Compound & System & Theory & Remark & Result \\
\hline
C vacancy near the SiO$_{2}$/4H-SiC interface, with SiO$_{2}$ on both polar faces & 3.1 Å into 4H-SiC from interface 2 (C face, (000$\bar{1}$), 4H-SiC/SiO$_{2}$), site bonded to 4 Si & HSE06 hybrid DFT & one site in one model & net spin polarization N↑ − N↓ in charge state -1 1 μB; d(Si–Si), shortest across the vacancy in the -1 charge state 2.79 Å; Hirshfeld spin population of the most spin-polarized atom, Si, charge state -1 0.26 μB \\
regular Si-Si bond with added NH near the interface of nitrided SiO2 on Si(001) & 1.2 Å from interface 1 on the Si side & HSE06 hybrid DFT & one site in one model & net spin polarization N↑ − N↓ in charge state -1 1 μB; Hirshfeld spin population of the most spin-polarized atom, Si, charge state -1 0.40 μB \\
near-interfacial V_O center in the Al$_{2}$O$_{3}$ (amorphous)/β-Ga$_{2}$O$_{3}$($\bar{2}$01) stack & 3-coordinated site (all Al) in amorphous Al$_{2}$O$_{3}$, 2.6 Å away from interface 2 & HSE06 hybrid DFT & one site in one model & net spin polarization N↑ − N↓ in charge state +2 0.00 μB; d(Al–Al), shortest across the vacancy in the +2 charge state 3.07 Å \\
O vacancy with added NH near the interface of amorphous Al$_{2}$O$_{3}$ on amorphous InGaZnO$_{4}$ & depth in a-Al$_{2}$O$_{3}$ = 2.0 Å, relative to interface 1 & HSE06 hybrid DFT & one site in one model & net spin polarization N↑ − N↓ in charge state 0 0.00 μB \\
Se vacancy with added 2 F near the interface of amorphous HfO2 on monolayer WSe2 & d = 1.6 Å from interface 1 into ML WSe$_{2}$ & HSE06+D3(BJ) & one site in one model & net spin polarization N↑ − N↓ in charge state -3 1 μB; Hirshfeld spin population of the most spin-polarized atom, W, charge state -3 0.45 μB \\
an N vacancy near the interface of pseudomorphic Al0.5Ga0.5N on GaN(0001) & 1.0 Å into the Al0.5Ga0.5N from interface 1, the Ga face, (0001), of GaN against Al0.5Ga0.5N, at a site bonded to 1 Al + 3 Ga & HSE06 hybrid DFT & one site in one model & net spin polarization N↑ − N↓ in charge state -1 0.00 μB; d(Ga–Ga), shortest across the vacancy in the -1 charge state 2.68 Å \\
near-interface V_Si in a SiO$_{2}$/Si$_{0.75}$Ge$_{0.25}$(110) stack (Si$_{0.75}$Ge$_{0.25}$ strained to Si) & 4.5 Å deep in Si$_{0.75}$Ge$_{0.25}$ from interface 2, site coordinated by 1 Ge and 3 Si & HSE06 hybrid DFT & one site in one model & net spin polarization N↑ − N↓ in charge state +1 1 μB; minimum cross-vacancy Si-Ge distance, q = +1 2.83 Å; Hirshfeld spin population of the most spin-polarized atom, Si, charge state +1 0.55 μB \\
an N vacancy near the interface of Si3N4 on the polar faces of Al0.25Ga0.75N & 5.3 Å into the amorphous Si3N4 from interface 2, the N face, (000-1), of Al0.25Ga0.75N against Si3N4, at a site bonded to 3 Si & HSE06 hybrid DFT & one site in one model & net spin polarization N↑ − N↓ in charge state 0 1 μB; d(Si–Si), shortest across the vacancy in the 0 charge state 2.33 Å; Hirshfeld spin population of the most spin-polarized atom, Si, charge state 0 0.40 μB \\
an N vacancy with added O near the interface of SiO2 on Si3N4 & 1.1 Å into the amorphous SiO2 from interface 1 & HSE06 hybrid DFT & one site in one model & net spin polarization N↑ − N↓ in charge state +1 0.00 μB; d$_{min}$ of the O atom (bond to Si, q = +1) 1.716 Å; partial charge of the oxygen atom from intrinsic atomic orbitals, charge state +1 -0.85 e \\
interstitial-type H defect near the boundary of non-crystalline HfO$_{2}$ on non-crystalline In$_{3}$GaZn$_{2}$O$_{8}$ & site in a-HfO$_{2}$ at 0.6 Å from interface no. 1, bound to 1 O in the +1 state and to 2 Hf plus 1 Zn in the -1 state & HSE06 hybrid DFT & one site in one model & net spin polarization N↑ − N↓ in charge state 0 1 μB; d$_{min}$ of the H atom (bond to Hf, q = 0) 2.475 Å; partial charge of the hydrogen atom from intrinsic atomic orbitals, charge state 0 -0.06 e; Hirshfeld spin population of the most spin-polarized atom, H, charge state 0 0.36 μB \\
O vacancy near the interface of monoclinic-phase HfO$_{2}$(001) on an amorphous SiO$_{2}$ layer & 2-coordinated site (all Si) in amorphous SiO$_{2}$, 3.4 Å away from interface 1 & HSE06 hybrid DFT & one site in one model & net spin polarization N↑ − N↓ in charge state 0 0.00 μB; d(Si–Si), shortest across the vacancy in the 0 charge state 2.60 Å \\
bismuth atom replacing sulfur in a free-standing 1T-SnS$_{2}$ monolayer & - & HSE06 hybrid DFT & such sites, shapes and spins missed their lab check & overall spin moment when the charge is +2 1 μB; separation between the Bi atom and its closest neighbour, S, for q = +2 2.60 Å; net Bader charge of Bi in the +2 charge state 0.57 e; overall spin moment when the charge is +1 0.0 μB; separation between the Bi atom and its closest neighbour, S, for q = +1 2.57 Å; height of bismuth above the surface atomic plane of the 2D layer (charge state +1) 0.55 Å \\
interstitial-type H defect near the boundary of non-crystalline Al$_{2}$O$_{3}$ on non-crystalline SiO$_{2}$ & 0.3 Å from interface 2 in a-SiO$_{2}$, bonded to 1 O for q = +1 and to 1 Al for q = -1 & HSE06 hybrid DFT & one site in one model; the H stays a proton, with its electrons on the stack's own atoms & net spin polarization N↑ − N↓ in charge state 0 1 μB; d$_{min}$ of the H atom (bond to O, q = 0) 0.970 Å; partial charge of the hydrogen atom from intrinsic atomic orbitals, charge state 0 0.39 e; Hirshfeld spin population of the most spin-polarized atom, Si, charge state 0 0.63 μB \\
an O vacancy with added S near the interface of amorphous Al2O3 on amorphous InGaZn4O7 & 0.1 Å into the amorphous Al2O3 from interface 1 & HSE06 hybrid DFT & one site in one model; the defect moves or rebonds away from this site; its depth differs with its charge & net spin polarization N↑ − N↓ in charge state +3 1 μB; d$_{min}$ of the S atom (bond to O, q = +3) 1.564 Å; partial charge of the sulfur atom from intrinsic atomic orbitals, charge state +3 0.27 e; Hirshfeld spin population of the most spin-polarized atom, S, charge state +3 0.46 μB \\
substrate-free 1L 2H-MoTe$_{2}$ with one Mo adatom & - & HSE06 hybrid DFT & the same atoms are lower as another defect; may be a broken-symmetry spin state; such sites, shapes and spins missed their lab check & overall spin moment when the charge is -1 5 μB \\
hydrogen adatom on free-standing single-layer 1T-ZrSe$_{2}$ & - & HSE06 hybrid DFT & such sites, shapes and spins missed their lab check & overall spin moment when the charge is +1 0.0 μB; separation between the H atom and its closest neighbour, Se, for q = +1 1.46 Å; height of hydrogen above the surface atomic plane of the 2D layer (charge state +1) 1.34 Å; net Bader charge of H in the +1 charge state 0.00 e; overall spin moment when the charge is -1 0.0 μB; separation between the H atom and its closest neighbour, Zr, for q = -1 1.81 Å \\
interstitial-type H defect near the boundary of non-crystalline SiO$_{2}$ on non-crystalline InGaZnO$_{4}$ & 1.0 Å from interface 1 in a-InGaZnO$_{4}$, bonded to 1 O for q = +1 and to 2 Ga for q = -1 & HSE06 hybrid DFT & one site in one model & net spin polarization N↑ − N↓ in charge state +1 0.00 μB; d$_{min}$ of the H atom (bond to O, q = +1) 1.004 Å; partial charge of the hydrogen atom from intrinsic atomic orbitals, charge state +1 0.38 e \\
O vacancy with added NH near the interface of amorphous HfO$_{2}$ on amorphous In$_{2}$O$_{3}$ & depth in a-In$_{2}$O$_{3}$ = 6.5 Å, relative to interface 1 & HSE06 hybrid DFT & one site in one model & net spin polarization N↑ − N↓ in charge state 0 0.00 μB \\
an O vacancy near the interface of HfSiO4 on Si(001) & 0.4 Å into the amorphous HfSiO4 from interface 1, the upper (001) face of Si against HfSiO4, at a site bonded to 1 Hf + 1 Si & HSE06 hybrid DFT & one site in one model & net spin polarization N↑ − N↓ in charge state 0 0.00 μB; minimum cross-vacancy Si-Hf distance, q = 0 2.79 Å \\
complex of one NO molecule with a free-standing hexagonal BN monolayer whose pore (one missing six-atom ring) is lined by 6 H atoms, one per rim atom & dissociated and chemisorbed & RPBE-D3(0) on r²SCAN+rVV10 geometries & bonds of the sheet break open; the molecule pulls one of the sheet's atoms from its place; one such state, which may not be the lowest & net magnetic moment 1 μB \\
O vacancy in the vicinity of the a-Al$_{2}$O$_{3}$/a-ZrO$_{2}$ interface & distance to interface 1 = 0.1 Å, in a-Al$_{2}$O$_{3}$, nearest neighbors 1 × Al, 2 × Zr & HSE06 hybrid DFT & one site in one model; the defect moves or rebonds away from this site & net spin polarization N↑ − N↓ in charge state +1 1 μB; d(Zr–Zr), shortest across the vacancy in the +1 charge state 3.24 Å; Hirshfeld spin population of the most spin-polarized atom, Zr, charge state +1 0.55 μB \\
nitrogen atom replacing selenium in a free-standing 1T-HfSe$_{2}$ monolayer & - & HSE06 hybrid DFT & such sites, shapes and spins missed their lab check & overall spin moment when the charge is -1 0.0 μB; separation between the N atom and its closest neighbour, Hf, for q = -1 2.04 Å; net Bader charge of N in the -1 charge state -1.67 e \\
N on O's site in free-standing monolayer BiOCl & - & HSE06 hybrid DFT & such sites, shapes and spins missed their lab check & overall spin moment when the charge is 0 1 μB; separation between the N atom and its closest neighbour, Bi, for q = 0 2.26 Å; net Bader charge of N in the 0 charge state -1.15 e; overall spin moment when the charge is -1 0.0 μB; separation between the N atom and its closest neighbour, Bi, for q = -1 2.23 Å; net Bader charge of N in the -1 charge state -1.49 e \\
a Si dangling bond (backed by three Si) with added SH near the interface of HfO2 on Si(001) & 0.6 Å into the Si from interface 1, the upper (001) face of Si against HfO2 & HSE06 hybrid DFT & one site in one model & net spin polarization N↑ − N↓ in charge state 0 0.00 μB \\